First-principles data

According to r²SCAN-D4//ωB97X-D3(BJ), the gas-phase dissociative electron attachment e⁻ + BH2Ph → BH2 + Ph⁻ (remark: not checked against measurements) has a thermochemical threshold at 0 K of 3.96 eV.
According to HSE06 ΔSCF on r²SCAN geometries, the nearest metal to an H on metal at interstitial H (charge -1) in amorphous InGaZnO4 of low density (5.53 g/cm³) (remark: not checked against measurements; a learned potential made the glass; some sites include a lasting rearrangement of the glass; most sites probably have a lower form) has a 1-standard-deviation spread of the In 3d XPS chemical shift over the 9 sites at which that atom is indium of 0.23 eV and a 1-standard-deviation spread of the Zn 2p XPS chemical shift over the 15 sites at which that atom is zinc of 0.28 eV.